Computed values

## reduced-density amorphous InGaZnO₄ (ρ = 4.75 g cm⁻³), Zn atom (neighbours O at 1.97, 2.03, 2.06 and 2.16 Å; H at 1.71 Å; nearest metal In at 2.99 Å; 1.71 Å from the defect) at interstitial H (charge -1; as H on metal; nearest metals Zn at 1.7 Å, In at 1.8 Å, Zn at 2.9 Å, In at 3.2 Å and Ga at 3.3 Å)
HSE06 ΔSCF on r2SCAN geometries results
remark: not checked against measurements; a learned potential made the glass; usually not the lowest form at this charge; without the cell's charged background, about 0.2 eV higher per unit of positive charge
Zn 2p binding energy relative to the average for zinc in the defect-free film: -0.26 eV